Crystal & Case & Theory & Remark & Electrostatic potential discontinuity Δφ(s = 0.31 Å), upper vacuum minus lower [V] & Electrostatic potential discontinuity Δφ(s = 0.62 Å), upper vacuum minus lower [V] & Electrostatic potential discontinuity Δφ(s = 0.95 Å), upper vacuum minus lower [V] & Electrostatic potential discontinuity Δφ(s = 1.28 Å), upper vacuum minus lower [V] & Electrostatic potential discontinuity Δφ(s = 1.59 Å), upper vacuum minus lower [V] & Electrostatic potential discontinuity Δφ(s = 1.96 Å), upper vacuum minus lower [V] \\
\hline
α-In$_2$Se$_3$-like monolayer Ga$_2$S$_3$ & at +4% biaxial strain, uniform polarization reversal at fixed lattice, starting with the fourfold metal below and sixfold above, s is the path length over all atoms & r2SCAN+rVV10 & not checked against measurements & -1.41 & -1.25 & -0.99 & -0.71 & -0.47 & -0.21 \\